Within DFT (r2SCAN), RhAuSn<sub>2</sub> (space group P-3m1) is found to have a modulus of rigidity of 37 GPa and a modulus of elasticity in tension of 102 GPa.